| crystal | case | functional | remark | polar displacement of the cations relative to the anions in the film's middle (in-plane magnitude) [Å] | polar displacement of the cations relative to the anions in the film's middle (out-of-plane magnitude) [Å] |
|---|---|---|---|---|---|
| a free-standing (010) film of 6 cation layers cut from monoclinic (P21/c) HfO2 | at -1.5% biaxial strain, bare | r²SCAN+rVV10 | not checked against measurements | 0.036 | 0.000 |
| slab model of the tetragonal ZrO2 (110) surface (P42/nmc, free-standing, 6 cation layers) | indexed on a 3.6 × 3.6 × 5.2 Å cell, with 2 HCl taken up on each face per 26 Å² cell | r²SCAN+rVV10 | not checked against measurements; it may have no barrier to the lower form; only metastable | 0.028 | 0.000 |